formula, symmetry, functional, calculated minimum direct band gap [eV]
SrAg₂S₂, P-3m1, TASK, 2.049